When the Si-doped Σ7 (321)[-111] symmetric tilt grain boundary of bcc W (solute in place of W, solute density per area 2.66 nm⁻²) is calculated with LAK + Landauer transport (remark: the same calculation in r2SCAN missed its lab check on pure metals' clean boundaries; may not be converged), the increase in resistance-area product over the clean boundary is 0.55 fΩ m², the area-specific resistance is 1.92 fΩ m², the average reflection probability R is 58.2 % and the Landauer G/A is 0.3028 ×10¹⁵ S/m². We ran rev-vdW-DF2 on sliding parallel MoSi2N4 bilayer, from AbBcBbA BcCaCcB to AbBcBbA CaAbAaC stacking (biaxially strained by -2%, stacking written from the bottom layer up, anion sites capitalized) (remark: not checked against measurements) and found that its a (constrained to the lattice constant of an identically strained monolayer) is 2.845 angstrom, its change in the potential step ΔV = V(vacuum above) − V(vacuum below) is -214.7 mV, its magnitude of ΔP_2D/2 on switching (out-of-plane dipole per unit area) is 0.950 pC/m, its maximum interlayer shear stress is 419 MPa, its second-order 2D elastic constant C11 of a single sheet is 604.7 N/m and its second-order 2D elastic constant C12 of a single sheet is 191.9 N/m. When the reaction Si-O + HBr → Si-Br + H-O of one molecule with one Si-O bond in vitreous Hf2Si2O5N2 (product structure for a typical bond of length 1.59 Å, where the Si under attack has 4 O neighbors and the departing O has 1 Si and 1 Hf, at 129° to the bond) is calculated with r2SCAN+rVV10 (remark: a learned potential made the glass; other bonds change too; the molecule splits at another bond first; the attacked bond doesn't fully break), the Bader charge on the attacked Si atom is 3.22 e, the Bader effective charge of the departing O atom is -1.45 e, the Bader charge of the bromine from the molecule is -0.62 e and the atoms-in-molecules (AIM) net charge of the transferred hydrogen is 0.65 e. When the reaction Ru(cymene)(tmm)* → Ru(cyclo[C(C(CH3)2)CHCHC(CH3)CHCH])(tmm)* + H* on Ru(0001) precovered with 3.8 NH per nm² (1.59 nm² cell, cymene: p-cymene, tmm: trimethylenemethane) is calculated with r2SCAN+rVV10//rev-vdW-DF2 (remark: the same calculation in rev-vdW-DF2 missed its lab check on clean surfaces' barriers; any barrier to entering the layer is left out), the apparent activation barrier, referenced to the gas-phase reactant is -1.03 eV.